Computed values

Tl$_{2}$O (P4$_{2}$/mnm, no. 136) by HSE06 with spin-orbit coupling => offset of the smallest direct gap above the band gap from the HSE06 hybrid functional with spin-orbit interaction 0.42 eV
In3SeCl7 (P3m1) by HSE06 with spin-orbit coupling => offset of the smallest direct gap above the band gap from the HSE06 hybrid functional with spin-orbit interaction 0.02 eV, HSE06 VBM valley splitting 39 meV
Sb$_{2}$BrClF$_{4}$ (Pm, no. 6) by HSE06 with spin-orbit coupling => offset of the smallest direct gap above the band gap from the HSE06 hybrid functional with spin-orbit interaction 0.22 eV, HSE06 VBM valley splitting 79 meV
SrBiTe$_{2}$Br (P3m1, no. 156) by HSE06 with spin-orbit coupling => offset of the smallest direct gap above the band gap from the HSE06 hybrid functional with spin-orbit interaction 0.11 eV, HSE06 VBM valley splitting 194 meV